cubic AuBi (Fm-3m) was studied in WC, where its calculated band gap equals 0.0 eV.
Within PBEsol+D3, Al3B2As5 (Imm2) is found to have an orientationally averaged effective hole mass (harmonic average) of 0.212 m_0.
Within HSE12s, Cu replacing Pd in rhombohedral In4Pd3Pt (R3) (1 of 12 replaced) (remark: doubtful) is found to have a density of states within about 0.4 eV of the Fermi energy of 0.172 states/eV per atom.
Within optB88-vdW, a 2D sheet of rhombohedral MoSSe (R3m) (1-layer slab) (remark: doubtful) is found to have an electron affinity (EA) of 4.7 eV.
Bi substituting for Cd in Cu2CdGeS3Se (Cm) (1 in 4) was studied in hybrid DFT (HSE06) (remark: doubtful: it includes the strain energy of another functional's geometry), where its substitutional energy equals 2.4 eV.
Within SevenNet-0 (machine-learned potential), Zn replacing Ga (site 3 of 3) in orthorhombic AlAu3Ga4Y2 (C222) (1 of 12 replaced) is found to have a substitutional energy of 0.1 eV.
Within DFT (r2SCAN), monoclinic Ge2Mg2S2SeTe (Cm) is found to have a volume of 22 A^3/atom.
Within hybrid DFT (HSE06), a 2D sheet of In2SSe2 is found to have a cell parameter a of 3.989 Å, a b of 6.871 Å and a thickness t measured between outermost atomic centres of 7.778 Å.
Within SG4, Ta substituting for V (next to 3 N) in V8Ga2C3N3 (P-3m1) (12.5% Ta) is found to have a density of states within about 0.4 eV of the Fermi energy of 0.543 states/eV per atom.
Within DFT (r2SCAN), Ni replacing Pt (site 1 of 2) in tetragonal Cu3Pt4 (I4/mmm) (1 of 20 replaced) is found to have a cell parameter a of 2.733 Å, a length of lattice vector c of 25.44 Å, a mean dopant–neighbour distance over the 12 closest atoms of 2.676 Å and a relative change in mean atomic volume of -0.869 %.
Within r2SCAN+rVV10, NaHCN2 (Pbcm) is found to have a calculated largest eigenvalue gap in the neighborhood of the Fermi level of 4.677 eV and a calculated HOMO-LUMO gap of 4.677 eV.
S replacing Se (site 1 of 4) in triclinic HfSe8Sn3 (P-1) (1 of 16 replaced) was studied in MS0, where its calculated HOMO-LUMO gap equals 0.000 eV.
a tetragonal NbTi(0 0 1) slab (P4/nmm) (6.4 Å thin film) was studied in DFT (r2SCAN), where its avg. NN distance r_NN equals 2.772 Å, its geometric slab thickness excluding atomic radii equals 4.634 Å and its shortest interatomic distance d_min equals 2.772 Å.
Within DFT-PBEsol, an orthorhombic Co4Ni3Ru(1 1 0) slab (Pmm2) (6.1 Å thin film) is found to have a surface formation energy of 2.5 J/m².
Within AM05, a cubic AgPdSc2(1 1 0) slab (Fm-3m) (7.0 Å thin film) is found to have a surface formation energy of 1.4 J/m².
an orthorhombic O2Sr(1 0 0) slab (Cmcm) (10.3 Å thin film) was studied in HSE12, where its calculated band gap equals 4.4 eV.